Calculated properties

Calculations on In substituting for one Rh atom at a depth of 1.2 Å in Rh(110) with r²SCAN+rVV10 on rescaled rev-vdW-DF2 geometries (remark: the same calculation in rev-vdW-DF2 missed its lab check on pure metals) yield a substitutional impurity formation energy (μ_In set by gaseous InH3 minus 3/2 H2, μ_Rh by bulk solid Rh) of -3.05 eV and a segregation energy relative to the equivalent site 5.2 Å below the surface (negative if this site is favored) of -0.59 eV.

Calculations on SiI3CH3 adspecies on the Si termination of Mo3Si(110) with detailed balance with unit sticking on optB88-vdW//rev-vdW-DF2 (remark: the same calculation in rev-vdW-DF2 missed its lab check on binding energies) yield a desorption rate constant at 200 °C, log10(k/s⁻¹) of -5.0, a desorption rate constant at 300 °C, log10(k/s⁻¹) of -1.2 and a desorption rate constant at 400 °C, log10(k/s⁻¹) of 1.5.

With HSE06 on r²SCAN+rVV10 geometries, we obtain for antipolar orthorhombic (Pbca) Hf0.5Zr0.5O2 doped with 6.25 cat.% La, charge-compensated by oxygen vacancies on 1.56% of the O sites (on a (111) polar-phase template at -3% epitaxial strain, in its own energetically favored orientation, one Hf15Zr15La2O63 quasirandom configuration) (remark: not checked against measurements) a theoretical VBM–CBM gap (counting any defect levels) of 4.97 eV.

Calculations on the etch step (*Si)2(*SiH)GeH + H2O(g) → (*Si)(*SiH)GeH(OH) + *SiH (H2O breaking the Ge-Si back bond) on Si0.5Ge0.5(100) (2×1) reconstruction with one H on each atom of the dimers (initial bond lengths at one Ge site: Ge–H 1.54 Å, Ge–Si 2.40, 2.41, 2.44 Å, cell area 1.22 nm²) with r²SCAN+rVV10 (remark: not checked against measurements; one random arrangement of the alloy) yield an E_ads of the reactant prior to reaction (more negative = stronger binding) of -0.25 eV and an energy of the product relative to the separated reactants of 0.64 eV.